Computed values

We ran MACE-MPA-0 (machine-learned potential) on a sheet of TiMoTe2Se2 and found that its mixing enthalpy ΔH_mix with respect to TiMoSe4 and TiMoTe4 in the same 2D structure is -2.570 meV/atom.